First-principles data

Mo/o-Hf0.5Zr0.5O2/Mo stack in short circuit ((001)-oriented Pca2_1 film, (110)-oriented metal), 8 cation planes thick, ordered alloy, bcc Mo strained to fit the film, abrupt single-domain model, polarization counted from cubic fluorite, with 1/2 N added for each outermost cation at its top interface, at the top electrode; RPBE on r2SCAN+rVV10 geometries (remark: the same calculation in r2SCAN+rVV10 missed its lab check; includes any change in the interface's bonding); change in the electron barrier on polarization switching (pointing away from the electrode minus toward it) -0.08 eV